Calculated properties

| compound | symmetry | case | method | remark | result | observed |
|---|---|---|---|---|---|---|
| Co | P63/mmc | (20-23) surface, unreconstructed, terrace ending in a close pair of planes, vicinal to (10-11), second lowest-energy edge termination in PBEsol, whose least coordinated atom is Co with 7 neighbours | LDA on rescaled PBEsol geometries | not checked against measurements | vacuum work function 5.1 eV | Co (phase not stated): work function 5 eV (typical literature value) |
| rhodium metal | Fm-3m, no. 225 | (111) cleavage through a layer of interstitial H, 5.33 H per nm² or 1 per 3 primitive cells of the plane, neutral cell, cut between atomic planes 2.19 Å apart, with H on the relaxed surface after cleaving | DFT-r2SCAN | r2SCAN probably overstates the clean faces' magnetism | vacuum work function (of the face with H) 5.2 eV | - |
| tantalum mononitride(110) surface | Fm-3m, no. 225 | 15.5 Å slab, a cut that shares one atomic plane's atoms between the two sides, with N outermost on one side and Ta on the other, reconstructed in a cell of 3.11 × 8.79 Å | DFT-r2SCAN | in r2SCAN the structure is unstable, or nearly so, even before it's strained; may depend on the slab's thickness; r2SCAN probably overstates the clean faces' magnetism; the clean faces are a reconstruction, which may need heat to form; the slab may have begun to change phase, so it may depend on the thickness; the slab has begun to turn into another phase | vacuum work function (on the side cut with N outermost) 5.4 eV; vacuum work function (on the side cut with Ta outermost) 3.8 eV | - |
| cobalt disilicide | Fm-3m, no. 225 | cleavage along a (111) plane doped with O at Si sites, fluorite-type structure, 2.05 O per nm² or 1 per 4 primitive cells of the plane, neutral cell, cut between atomic planes 1.53 Å apart, with Si outermost on both sides, with O on the relaxed surface after cleaving | DFT-r2SCAN | r2SCAN probably overstates the clean faces' magnetism | vacuum work function (of the face with O) 5.0 eV | - |